DFT results

Calculations on Fe_B substitutional defect at a 90° Shockley partial with B core in boron arsenide (F-43m, no. 216) (Burgers vector 1/6⟨112⟩, line along ⟨110⟩, glide plane (111), core structure: glide set, with the double-period reconstruction, one defect per 13.5 Å of line) with r2SCAN yield a d_min(Fe–X) in bulk, X = any neighboring atom, charge state -1 of 2.26 angstrom, a net charge on the iron atom from Löwdin population analysis, for the bulk defect with total charge -1 of 0.81 e and a m_Hirshfeld(Fe) in the bulk, q = -1 of 3.03 Bohr magnetons. With r2SCAN, we obtain for a single interstitial Fe atom in a-HfO2 (in the +1 charge state, mean over the most stable site of each cell) (remark: this method missed its lab check; a learned potential made the glass) a shortest Fe–X distance (X = any atom) of 2.02 angstrom. With r2SCAN, we obtain for Fe dissolved interstitially in low-k organosilicate glass (SiCOH) with two CH3 groups for every three Si (in the 0 charge state, mean over the most stable site of each cell) (remark: this method missed its lab check; the glass is a bond-switching model) a shortest Fe–X distance (X = any atom) of 1.62 angstrom.